Q: What does r2SCAN+rVV10 with independent particles and HSE06's gap, at long wavelengths give for NaNb2O4Br3 (Cmm2) (gap: HSE06, wavelength: 589, thickness: 500)?
A: The n(0) (IPA) is 2.07 and the long-wavelength birefringence in the independent-particle approximation is 0.302.